| compound | space group | system | functional | result |
|---|---|---|---|---|
| aluminium nitride (AlN) | P63mc | ordered alloy with Sc on 1 of 4 Al sites, hexagonal wurtzite, P3m1-symmetric Al3ScN4 cell with no net charge, containing pure Sc (0001) atomic layers, stretched along [0001], free of lateral and shear stress | DFT (r2SCAN) | tensile Cauchy stress σ at a strain of 15% 35.2 GPa; tensile Cauchy stress σ at a strain of 16.5% 35.5 GPa; tensile Cauchy stress σ at a strain of 17.5% 35.5 GPa; tensile Cauchy stress σ at a strain of 18.8% 34.3 GPa; tensile Cauchy stress σ at a strain of 20% 30.9 GPa |
| silicon(IV) oxide (SiO2) | P3121 | α-quartz structure, uniaxial tension along [10-10], all other stress components relaxed | DFT (r2SCAN) | tensile Cauchy stress σ at a strain of 12.5% 14.1 GPa; tensile Cauchy stress σ at a strain of 15% 18.6 GPa; tensile Cauchy stress σ at a strain of 17.5% 23.4 GPa; tensile Cauchy stress σ at a strain of 20% 28.3 GPa; tensile Cauchy stress σ at a strain of 22.5% 33.2 GPa; tensile Cauchy stress σ at a strain of 25% 38.3 GPa |
| Si | Fd-3m | ordered alloy with B on 1 of 16 Si sites, neutral Si15B cell of symmetry F-43m, in tension along [111], other stresses relaxed | DFT-PBEsol | tensile Cauchy stress σ at a strain of 15% 20.0 GPa; tensile Cauchy stress σ at a strain of 17.5% 20.9 GPa; tensile Cauchy stress σ at a strain of 18.8% 20.7 GPa; tensile Cauchy stress σ at a strain of 19.1% 20.4 GPa; tensile Cauchy stress σ at a strain of 19.4% 21.2 GPa; tensile Cauchy stress σ at a strain of 20% 19.8 GPa |